Computed values

Mg3Zn3TeSe5 (P31m) by PBEsol → electron band mass 0.12 m_e
trigonal Te, (0001) surface plane, 13.9 Å film by rSCAN → WF 4.73 eV; vs lab value: Te (P3121): work function 4.73 eV (thermal work function)
monoclinic ordered PtGe0.5Si0.5 (P21/m, No. 11), (010) surface plane, 5.5 Å film by PBE → D(E) averaged from about 0.2 eV below to about 0.2 eV above EF 0.476 states/eV per atom
monoclinic In2AlGa3N6 (Cm, No. 8) by PET-OMat-S+D3(BJ) (machine-learned potential) → G_VRH 84.99 GPa, aggregate Young's modulus Y (VRH) 216.4 GPa, max. Γ phonon freq. (computed cell) 682.8 1/cm, excess enthalpy over a mechanical mixture of Cm InGa2N3 and Cm InAl2N3 0.065 meV per atom, Poisson's ratio (Voigt–Reuss–Hill average) 0.273, empirical-model Hv 12.83 GPa